DFT results

## bare Ru(0001), reaction Ru(dmpd)2 → C14H21Ru* + H* (by C-H scission; Ru(dmpd)2 = bis(2,4-dimethylpentadienyl)ruthenium) at a full inhibitor layer of butanethiol (bound by BuSH → C4H9S* + ½ H2; 5.7 per nm²), 1.57 nm² cell
rev-vdW-DF2//r²SCAN+rVV10 results
remark: not checked against measurements; a surface atom is drawn up, over an unknown barrier; from a constrained structure, not a true saddle
transition-state level, with the zero of energy at the separated reactants: 6.08 eV
activation energy from the adsorbed state: 6.56 eV
inhibitor-induced shift in transition-state energy (inhibited minus uninhibited surface, each at its best site): 9.04 eV

## W-O bond breaking by OH⁻(aq) in WO$_{3}$ modeled as a WO$_{2}$(OH)-OWO$_{2}$OH cluster, no further explicit waters, etchant at 1 mol/L, hydrolysis
r²SCAN-D4/SMD//B3LYP-D4 results
remark: this method missed its lab check; the metal has fewer neighbors than in many solids, so may react far more easily than its film; the metal may hold too few waters; with so few waters the separated reactants lie too high, so the etchant seems too reactive; ωB97M-V's barriers on metals are below measured ones; forms with a further bridge, which can be much lower, were left out
effective activation Gibbs energy at 25 °C (maximum rise above the lowest preceding minimum, reactants included): 18.4 kJ mol⁻¹
log10 of the Eyring rate constant per bond (s⁻¹) at 25 °C and 1 M etchant: 9.6

## initially clean α-Al$_{2}$O$_{3}$(0001) after 1:2 replacement of oxygen by chlorine (5.1 O nm⁻² replaced), surface unit cell of 1.37 nm²
HSE06//r²SCAN+rVV10 results
remark: a rebuilt layer, which a real surface needn't reach
valence band maximum of the slab relative to vacuum: -8.74 eV
conduction band edge position of the slab vs. vacuum: -4.45 eV

## monoclinic polymorph of ZrO$_{2}$ (space group P21/c), pinned to the (101) surface mesh of the polar phase at +2% biaxial strain, own lowest-energy film orientation
r2SCAN meta-GGA results
remark: not checked against measurements
mean static relative permittivity at constant strain: 20.6
static permittivity normal to the film (at fixed strain, with its long axis at about 45° to the film's normal, its twofold axis in the film's plane and the normal within its obtuse angle): 22.4
average ion-clamped dielectric constant ε$_{∞}$: 5.00
smallest principal component of the clamped static dielectric tensor: 18.1
intermediate principal component of the static permittivity tensor (clamped): 20.6
maximum principal value of the clamped static dielectric tensor (constant strain): 23.2